NaP, (001) film, about 10 Å thick, with Li for the outermost Na / PBEsol / calculated E_g: 1.35 eV
trigonal Mo11CrTa8C8N12 [P3m1, No. 156] / PBEsol / density of states within about 0.4 eV of the Fermi energy: 0.246 states/eV per atom